DFT results

* triclinic GeTeS4 (P1, no. 1): r2SCAN+rVV10 calculated least direct gap 0.60 eV